Simulation summary

## sulvanite copper tantalum sulfide
HSE06 results
magnetic moment: 0.00 μ_B/atom

## KCaGd2ScHfO8 (#113)
r²SCAN results
remark: the magnetic order is undecided
magnetic moment: 0.00 μ_B/atom

## Sc2HgB3 (#164)
r2SCAN+rVV10 results
magnetic moment: 0.00 μ_B/atom

## TiRe2C2 (R-3m)
r²SCAN results
magnetic moment: 0.00 μ_B/atom

## YTe3 (Cmcm)
vdW-DF-cx results
magnetic moment: 0.00 μ_B/atom

## BaAg2SiS4 (I-42m)
r²SCAN results
magnetic moment: 0.00 μ_B/atom

## LiPt4Te4 (P-3m1)
r2SCAN+D4 results
magnetic moment: 0.00 μ_B/atom

## NaCa3CeV3O13 (#2)
r2SCAN+U results
magnetic moment: 0.00 μ_B/atom

## CsAs3O6 (P1)
HSE06 results
magnetic moment: 0.00 μ_B/atom

## CuPt-ordered In2SbAs
r2SCAN+rVV10 results
magnetic moment: 0.00 μ_B/atom

## AgMgBeAlSe4 (#82)
r2SCAN+rVV10 results
magnetic moment: 0.00 μ_B/atom

## LiPdH2 (#141)
r²SCAN results
magnetic moment: 0.00 μ_B/atom

## ZnIr2S4 (Fd-3m)
r²SCAN results
magnetic moment: 0.00 μ_B/atom

## Mg8Zn3O11 (#166)
HSE06 results
magnetic moment: 0.00 μ_B/atom

## Sc2WO6 (Pbcn)
r²SCAN results
magnetic moment: 0.00 μ_B/atom

## Sr3Pt2Sb2HI (#160)
r2SCAN+rVV10 results
magnetic moment: 0.00 μ_B/atom

## Ba3AuI5 (#62)
r2SCAN+rVV10 results
magnetic moment: 0.00 μ_B/atom

## BaW4N6 (Pmm2)
r2SCAN+rVV10 results
magnetic moment: 0.00 μ_B/atom

## AuScW2N4 (#166)
r²SCAN results
magnetic moment: 0.00 μ_B/atom

## YScBr3 (#12)
HSE06+D3 results
magnetic moment: 0.00 μ_B/atom

## Zr4Ni3Ge (Pm)
PBEsol results
magnetic moment: 0.00 μ_B/atom

## CuBe2GaTe4 (#82)
HSE06+D3 results
magnetic moment: 0.00 μ_B/atom

## RbNb2O4 (#59)
r²SCAN results
remark: the magnetic order is undecided
magnetic moment: 0.00 μ_B/atom

## YBiAl2O6 (#11)
r²SCAN results
magnetic moment: 0.00 μ_B/atom